Compound; Symmetry; measured; Functional; Result
Cu₂BN; P-3m1; -; r²SCAN; "theoretical density 5.89 g cm⁻³; energy relative to competing phases 63 meV/atom; cohesive energy 5.32 eV/atom; electronic density of states at the Fermi level N(E_F) 0.15 per eV per atom"
Ca₄CoHf₅Ti₅TaO₂₈; P1; -; r2SCAN+rVV10; "theoretical density 6.41 g cm⁻³; energy relative to competing phases 26 meV/atom; cohesive energy 7.09 eV/atom"
ScIr₃B; Pm-3m; -; revTPSS; "theoretical density 15.23 g cm⁻³; electronic density of states at the Fermi level N(E_F) 0.42 per eV per atom"
LiSc₂O₃; Immm; -; r²SCAN; "theoretical density 3.91 g cm⁻³; energy relative to competing phases 37 meV/atom; cohesive energy 6.23 eV/atom; electronic density of states at the Fermi level N(E_F) 0.25 per eV per atom"
tungsten sulfide selenide; P-6m2; -; r2SCAN+rVV10; "theoretical density 8.44 g cm⁻³; energy relative to competing phases 13 meV/atom; cohesive energy 5.48 eV/atom"
orthorhombic silicon(IV) sulfide; -; density = 2.04 g/cm³ (orthorhombic), cohesive energy = 4.21 eV per atom (heats of formation); r2SCAN+rVV10; "theoretical density 2.10 g cm⁻³; energy relative to competing phases 7 meV/atom; cohesive energy 4.40 eV/atom"
CsCuO; I4/mmm; -; r2SCAN+U; "theoretical density 4.82 g cm⁻³; energy relative to competing phases -53 meV/atom"
indium sesquiselenide; Cmc2₁; In2Se3 (P63/mmc): density = 5.67 g/cm³; optB86b-vdW; "theoretical density 5.91 g cm⁻³; energy relative to competing phases -22 meV/atom"
PbGe3O8; Cmmm; -; r²SCAN; "theoretical density 7.36 g cm⁻³; energy relative to competing phases 91 meV/atom; cohesive energy 4.62 eV/atom"
Tl₄AgGaTe₄; P-42m; -; r²SCAN; "theoretical density 7.17 g cm⁻³; cohesive energy 2.64 eV/atom"
KAuH₃; P4/mbm; -; r2SCAN+rVV10; "theoretical density 5.71 g cm⁻³; energy relative to competing phases 10 meV/atom; cohesive energy 2.57 eV/atom"
V2Ni2Ga2Ge7; Imm2; -; HSE06; "theoretical density 5.79 g cm⁻³; energy relative to competing phases 233 meV/atom"